Computed values

rev-vdW-DF2 gives Cl(ads) on TaSi2(10-12) (Si termination, Ta precoverage 17.7 nm⁻²) (surface cell area 1.53 nm²) (remark: the surface itself rearranges; an adsorbed state may be short-lived; the layer has a lower arrangement that the search missed) a shortest bond from adsorbate Cl to surface Ta of 2.47 Å.